Computed values

| formula | symmetry | functional | result |
|---|---|---|---|
| RhCuTi2 | P4/mmm | PET-OMat-S (machine-learned potential) | volume per atom 14.7 Å3/atom |
| ordered In0.5Al0.5N | R-3m | DFT (PBE) | electron band mass 0.24 m_0 |